We ran WC on ordered Ta0.5Nb0.5Pt5 (space group C2/m, monoclinic) (remark: doubtful: it includes the strain energy of another functional's geometry) and found that its mixing energy relative to NbPt5 and TaPt5 in the Cmmm structure is 0.038 meV atom⁻¹.